Pd₂PtAuZn [Cmcm] | PBEsol | density of states within about 0.2 eV of the Fermi level 0.654 states/eV per atom | shear modulus (Hill average) 55.03 GPa | Young's modulus (Hill average) 151.2 GPa | Poisson's ratio (Hill average) 0.373 | longitudinal speed of sound in a polycrystal 4.246 km/s | transverse speed of sound in a polycrystal 1.909 km/s
GaAlBi₂ [Aem2] | r2SCAN | computed band gap 0.00 eV
CrB-type NbB, (001) plane strained biaxially by +1.5% | PET-MAD-S 1.6 (machine-learned potential) | energy relative to the unstrained cell 8.717 meV/atom | mean in-plane stress, positive in tension 8.025 GPa
B₂Sc₃N₄P [I4̄m2] | evGW0@r²SCAN | computed band gap 1.34 eV
Cs₂HfBr₅I [I4mm] | MACE-MPA-0+D3(BJ) (machine-learned potential) | volume 37.3 Å³ per atom
CsLuCdSe₃ [Cmcm], in the CsLuCdTe₃ lattice | optB88-vdW | mean electron mass 0.21 electron masses
Ti₈Rh [I4/mmm] | PBEsol+DMFT | computed band gap 0.00 eV
Be2AlGaSi2N6 [P1] | M05 | computed band gap 7.32 eV
GaNCl [C2/m] | HSE06 | computed smallest direct gap 3.844 eV
YTiAu₆ [P1], P1 ordering, 67% unlike pairs | HSE06 (remark: doubtful: it includes the strain energy of another functional's geometry) | energy relative to the Pmm2 order 7.920 meV/atom
HfRh [P4/mmm], in the NbRh lattice | TM | computed band gap 0.00 eV [experiment: unstrained HfRh (phase not stated): band gap = 0 eV (a metal, no gap)]
Mg₂Hg₂ZnTe₅ [I4̄m2], ε_biax = +2% in the (001) plane, all other strains zero | vdW-DF-C09 | hole mass (harmonic mean over directions) 0.194 m_e